Calculated properties

## CsRbBr₂F₂ (No. 107), under an applied pressure of 2 GPa
GGA-PBEsol results
low-frequency dielectric constant: 8.0